DFT results

Within PBEsol, LaCoGe (P4/nmm) (remark: the magnetic order is undecided) is found to have a largest atomic moment of 0.45 μB, a magnetisation of 0.07 T, a size of the spin polarisation at Fermi level of 26 % and a lead of parallel spins over the best other order of 1 meV per magnetic atom. cubic perovskite BaMoO3 was studied in r²SCAN+rVV10, where its largest atomic moment equals 0.81 μB, its magnetisation equals 0.00 T and its size of the spin polarisation at Fermi level equals 0.0 %. Sr7NiGe (P-6m2) was studied in r2SCAN, where its largest atomic moment equals 0.16 μB, its magnetisation equals 0.03 T and its size of the spin polarisation at Fermi level equals 21 %. CsRbPd2Te4 (R-3m) was studied in r²SCAN+rVV10, where its largest atomic moment equals 0.31 μB, its magnetisation equals 0.00 T, its size of the spin polarisation at Fermi level equals 0.0 % and its lead of parallel spins over the best other order equals -4 meV per magnetic atom. Within r2SCAN, AgTcO3 (Pm-3m) is found to have a largest atomic moment of 0.69 μB, a magnetisation of 0.00 T, a size of the spin polarisation at Fermi level of 0.0 % and a lead of parallel spins over the best other order of -49 meV per magnetic atom. CoIrBeB2 (P4/nmm) was studied in r2SCAN (remark: the magnetic order is undecided), where its largest atomic moment equals 0.46 μB, its magnetisation equals 0.08 T, its size of the spin polarisation at Fermi level equals 46 % and its lead of parallel spins over the best other order equals 0.0 meV per magnetic atom. VNiSb (P63/mmc) was studied in r2SCAN, where its largest atomic moment equals 2.14 μB, its magnetisation equals 0.00 T, its size of the spin polarisation at Fermi level equals 0.0 % and its lead of parallel spins over the best other order equals -161 meV per magnetic atom. HfMnP2 (P-3m1) was studied in r2SCAN (remark: the magnetic order is undecided), where its largest atomic moment equals 3.67 μB, its magnetisation equals 0.69 T, its size of the spin polarisation at Fermi level equals 10 % and its lead of parallel spins over the best other order equals 1 meV per magnetic atom.